Calculated properties

| compound | symmetry | system | theory | intragrain lattice thermal conductivity along a for a grain size of 100 nm [W/(m·K)] | b-axis lattice thermal conductivity of a single 100 nm grain [W/(m·K)] | c-axis κ_ph within one 100 nm crystallite [W/(m·K)] |
|---|---|---|---|---|---|---|
| Sr5CaS6 | C2/m | at 600 K | r2SCAN+rVV10 | 2.5 | 2.4 | 2.5 |
| VSiF6 | R-3 | 300 K | r2SCAN+U | 5.7 | 5.7 | 7.2 |
| CaPtIrO6 | P-31c | at 300 K | r2SCAN meta-GGA | 11 | 11 | 2.9 |
| magnesium telluride | R3m | 300 K | r2SCAN+rVV10 | 5.4 | 5.4 | 4.9 |
| CuAuIn2Te4 | I-4 | 300 K | r2SCAN+rVV10 | 0.73 | 0.73 | 0.53 |
| KScSeS | R3m | at 600 K | r2SCAN meta-GGA | 2.2 | 2.2 | 1.1 |
| manganese(IV) selenite | P21/c | 300 K | r2SCAN+U | 9.8 | 4.0 | 7.0 |
| lanthanum chromium oxide | R-3c | 600 K | r2SCAN+U | 1.8 | 1.8 | 2.3 |
| Mg2GaPN4 | Pmn21 | 600 K | r2SCAN meta-GGA | 12 | 7.1 | 11 |
| Ba2Fe3O8 | P-1 | 600 K | r2SCAN+U | 1.9 | 1.9 | 1.3 |
| Mg2NiTa2O8 | C2/c | at 300 K | r2SCAN+U | 2.9 | 3.7 | 4.5 |
| NaVSi2O6 | C2/c | at 300 K | r2SCAN+U | 4.8 | 4.5 | 8.3 |
| Ca2InRuO6 | P21/c | 300 K | r2SCAN meta-GGA | 3.4 | 3.5 | 3.4 |
| Mn2HfSe6 | C2/m | 300 K | r2SCAN+rVV10 | 1.2 | 8.1 | 2.0 |
| AcBr3 | P63/m | at 600 K | r2SCAN+rVV10 | 0.60 | 0.60 | 1.1 |
| Janus SnSeS | P3m1 | at 600 K | r2SCAN+rVV10 | 4.0 | 4.0 | 0.50 |